Q: What does r2SCAN+U give for orthorhombic CoF5FrOTi in Imma, no. 74?
A: The electron occupation of the 3d subshell per cobalt atom is 7.1, the occupied Co 3d band centre relative to the VBM is -2.13 eV, the electron occupation of the 3d subshell per titanium atom is 1.8, the occupied Ti 3d band centre relative to the VBM is -4.03 eV, the electron occupation of the 2p subshell per oxygen atom is 4.9 and the occupied O 2p band centre relative to the VBM is -1.87 eV.

Task: estimate the r2SCAN meta-GGA result for tetragonal Hf4MoPd3 in P4/mmm, no. 123.
Answer: electron occupation of the 5d subshell per hafnium atom 2.9, normalized first moment of the occupied Hf 5d projected density of states about EF -2.46 eV, electron occupation of the 4d subshell per molybdenum atom 5.5, normalized first moment of the occupied Mo 4d projected density of states about EF -1.68 eV, electron occupation of the 4d subshell per palladium atom 9.2 and normalized first moment of the occupied Pd 4d projected density of states about EF -3.99 eV

Task: estimate the r2SCAN meta-GGA result for KH2PO4 in Cc.
Answer: electron occupation of the 2p subshell per oxygen atom 5.1 and occupied O 2p band centre relative to the VBM -2.58 eV

Task: estimate the r2SCAN+rVV10 result for cubic Cl3FrYb in Pm-3m, no. 221.
Answer: electron occupation of the 5d subshell per ytterbium atom 1.0, occupied Yb 5d band centre relative to the VBM -6.39 eV, electron occupation of the 4f subshell per ytterbium atom 13.9, occupied Yb 4f band centre relative to the VBM -0.10 eV, electron occupation of the 3p subshell per chlorine atom 5.5 and occupied Cl 3p band centre relative to the VBM -6.00 eV

Task: estimate the r2SCAN meta-GGA result for K4PbU3O12 in Im-3m.
Answer: electron occupation of the 6d subshell per uranium atom 1.7, occupied U 6d band centre relative to the VBM -3.52 eV, electron occupation of the 5f subshell per uranium atom 2.5, occupied U 5f band centre relative to the VBM -2.32 eV, electron occupation of the 2p subshell per oxygen atom 4.6 and occupied O 2p band centre relative to the VBM -2.50 eV

Q: What does r2SCAN+rVV10 give for Y6ZnSb2 in P-62m?
A: The electron occupation of the 5p subshell per antimony atom is 3.9 and the normalized first moment of the occupied Sb 5p projected density of states about EF is -3.25 eV.

Task: estimate the r2SCAN meta-GGA result for tetragonal CaNPSr2 in P4/mmm, no. 123.
Answer: electron occupation of the 3p subshell per phosphorus atom 4.9, occupied P 3p band centre relative to the VBM -1.64 eV, electron occupation of the 2p subshell per nitrogen atom 4.9 and occupied N 2p band centre relative to the VBM -1.42 eV

Q: What does r2SCAN meta-GGA give for tetragonal GaMnNi2 in I4/mmm, no. 139?
A: The electron occupation of the 4p subshell per gallium atom is 2.8 and the normalized first moment of the occupied Ga 4p projected density of states about EF is -4.08 eV.

Q: What does r2SCAN+U give for monoclinic Co3MgO24P8 in C2, no. 5?
A: The electron occupation of the 3d subshell per cobalt atom is 7.2, the occupied Co 3d band centre relative to the VBM is -2.15 eV, the electron occupation of the 3p subshell per phosphorus atom is 1.1, the occupied P 3p band centre relative to the VBM is -6.57 eV, the electron occupation of the 2p subshell per oxygen atom is 5.0 and the occupied O 2p band centre relative to the VBM is -3.93 eV.

Q: What does r2SCAN meta-GGA give for cubic Hf3N4Sc in Pm-3m, no. 221?
A: The electron occupation of the 3d subshell per scandium atom is 1.6, the normalized first moment of the occupied Sc 3d projected density of states about EF is -4.32 eV, the electron occupation of the 5d subshell per hafnium atom is 2.4, the normalized first moment of the occupied Hf 5d projected density of states about EF is -4.81 eV, the electron occupation of the 2p subshell per nitrogen atom is 4.2 and the normalized first moment of the occupied N 2p projected density of states about EF is -5.59 eV.

Q: What does r2SCAN+rVV10 give for triclinic C23H45N3O3 in P1, no. 1?
A: The electron occupation of the 2p subshell per carbon atom is 2.9, the occupied C 2p band centre relative to the VBM is -4.33 eV, the electron occupation of the 1s subshell per hydrogen atom is 0.7, the occupied H 1s band centre relative to the VBM is -4.71 eV, the electron occupation of the 2p subshell per oxygen atom is 4.7 and the occupied O 2p band centre relative to the VBM is -2.52 eV.

Q: What does r2SCAN+rVV10 give for monoclinic MgPTe3 in C2/m, no. 12?
A: The electron occupation of the 3p subshell per phosphorus atom is 3.2, the occupied P 3p band centre relative to the VBM is -5.75 eV, the electron occupation of the 5s subshell per tellurium atom is 1.9, the occupied Te 5s band centre relative to the VBM is -10.57 eV, the electron occupation of the 5p subshell per tellurium atom is 4.5 and the occupied Te 5p band centre relative to the VBM is -2.14 eV.

Q: What does r2SCAN+rVV10 give for monoclinic La2SnTe in C2/c, no. 15?
A: The electron occupation of the 5d subshell per lanthanum atom is 2.0, the normalized first moment of the occupied La 5d projected density of states about EF is -2.00 eV, the electron occupation of the 4f subshell per lanthanum atom is 0.1, the normalized first moment of the occupied La 4f projected density of states about EF is -1.36 eV, the electron occupation of the 5s subshell per tin atom is 1.4 and the normalized first moment of the occupied Sn 5s projected density of states about EF is -6.44 eV.

Task: estimate the r2SCAN+rVV10 result for cubic ordered In0.875Al0.125P in F-43m, no. 216.
Answer: electron occupation of the 5s subshell per indium atom 1.0, occupied In 5s band centre relative to the VBM -6.02 eV, electron occupation of the 5p subshell per indium atom 1.7, electron occupation of the 3p subshell per aluminum atom 1.7, electron occupation of the 3p subshell per phosphorus atom 3.9 and occupied P 3p band centre relative to the VBM -2.57 eV

Q: What does r2SCAN+rVV10 give for rhombohedral As4CdIn4S in R3m, no. 160?
A: The electron occupation of the 4d subshell per cadmium atom is 10, the occupied Cd 4d band centre relative to the VBM is -8.60 eV, the electron occupation of the 5s subshell per indium atom is 1.0, the occupied In 5s band centre relative to the VBM is -6.03 eV, the electron occupation of the 5p subshell per indium atom is 1.7 and the electron occupation of the 4s subshell per arsenic atom is 1.5.

Q: What does r2SCAN+U give for brackebuschite (HMnO9Pb2V2)?
A: The electron occupation of the 6s subshell per lead atom is 1.9, the occupied Pb 6s band centre relative to the VBM is -5.84 eV, the electron occupation of the 6p subshell per lead atom is 0.8, the occupied Pb 6p band centre relative to the VBM is -3.87 eV, the electron occupation of the 3d subshell per manganese atom is 4.9 and the occupied Mn 3d band centre relative to the VBM is -3.87 eV.

Task: estimate the r2SCAN meta-GGA result for orthorhombic In8Sn3Sr3 in Immm, no. 71.
Answer: electron occupation of the 5s subshell per indium atom 1.2, normalized first moment of the occupied In 5s projected density of states about EF -5.65 eV, electron occupation of the 5p subshell per indium atom 2.2, normalized first moment of the occupied In 5p projected density of states about EF -3.04 eV, electron occupation of the 5s subshell per tin atom 1.6 and normalized first moment of the occupied Sn 5s projected density of states about EF -6.78 eV

Q: What does r2SCAN meta-GGA give for orthorhombic AuBaGe3Sr in Fmmm, no. 69?
A: The electron occupation of the 4p subshell per germanium atom is 3.4 and the normalized first moment of the occupied Ge 4p projected density of states about EF is -2.76 eV.

Q: What does r2SCAN meta-GGA give for cubic Ga3RuTb in Pm-3m, no. 221?
A: The electron occupation of the 5d subshell per terbium atom is 2.4, the normalized first moment of the occupied Tb 5d projected density of states about EF is -2.69 eV, the electron occupation of the 4d subshell per ruthenium atom is 7.4, the normalized first moment of the occupied Ru 4d projected density of states about EF is -2.06 eV, the electron occupation of the 4s subshell per gallium atom is 1.0 and the normalized first moment of the occupied Ga 4s projected density of states about EF is -6.59 eV.

Q: What does r2SCAN meta-GGA give for tetragonal ordered V3W0.75Mo0.25 in P4/mmm, no. 123?
A: The electron occupation of the 3d subshell per vanadium atom is 3.9, the normalized first moment of the occupied V 3d projected density of states about EF is -1.45 eV, the electron occupation of the 5d subshell per tungsten atom is 5.1, the normalized first moment of the occupied W 5d projected density of states about EF is -2.22 eV, the electron occupation of the 4d subshell per molybdenum atom is 5.5 and the normalized first moment of the occupied Mo 4d projected density of states about EF is -2.17 eV.

Task: estimate the r2SCAN meta-GGA result for monoclinic CuGeO3 in P21/c, no. 14.
Answer: electron occupation of the 3d subshell per copper atom 9.2, occupied Cu 3d band centre relative to the VBM -2.20 eV, electron occupation of the 4s subshell per germanium atom 0.6, occupied Ge 4s band centre relative to the VBM -8.69 eV, electron occupation of the 4p subshell per germanium atom 1.0 and occupied Ge 4p band centre relative to the VBM -5.69 eV

Task: estimate the r2SCAN meta-GGA result for hexagonal BHf2In in P63/mmc, no. 194.
Answer: electron occupation of the 5d subshell per hafnium atom 2.8, normalized first moment of the occupied Hf 5d projected density of states about EF -1.87 eV, electron occupation of the 5s subshell per indium atom 1.2, normalized first moment of the occupied In 5s projected density of states about EF -4.99 eV, electron occupation of the 5p subshell per indium atom 2.2 and normalized first moment of the occupied In 5p projected density of states about EF -2.07 eV

Q: What does r2SCAN+rVV10 give for monoclinic BiLa6Sn2Te3 in C2/m, no. 12?
A: The electron occupation of the 5s subshell per tellurium atom is 1.6, the normalized first moment of the occupied Te 5s projected density of states about EF is -11.85 eV, the electron occupation of the 5p subshell per tellurium atom is 4.5 and the normalized first moment of the occupied Te 5p projected density of states about EF is -3.60 eV.

Task: estimate the r2SCAN+rVV10 result for tetragonal InLaNSr2 in P4/mmm, no. 123.
Answer: electron occupation of the 5d subshell per lanthanum atom 1.9, normalized first moment of the occupied La 5d projected density of states about EF -1.69 eV, electron occupation of the 4f subshell per lanthanum atom 0.2, normalized first moment of the occupied La 4f projected density of states about EF -1.38 eV, electron occupation of the 5s subshell per indium atom 1.5 and normalized first moment of the occupied In 5s projected density of states about EF -4.98 eV